compound  space group  case  theory  result
Zn7Be8NiS16  P1, triclinic  no spin  r2SCAN  calculated band-gap energy 0.0 eV
Al7BN8  Cm, monoclinic  iron interstitial  the study of a defect (r2SCAN, against HSE06's band edges)  formation energy of the defect with the Fermi level at mid-gap, under growth conditions that favour it 3.26 eV; midgap interstitial formation energy E_form relative to the elemental phase 3.26 eV
Cu2HgSnTe2Se2  C2, monoclinic  (100) facet  the study of adsorption in HSE06 (starting from r2SCAN+rVV10's structures)  O adsorption energy (HSE06) 2.00 eV; S adsorption energy (HSE06) 0.94 eV; difference in adsorption energies (O minus S) at the HSE06 level 1.06 eV
D019 Co3Pt  P63/mmc  -  r2SCAN, from the Fermi surface  mean plasma energy ħω_p 5.69 eV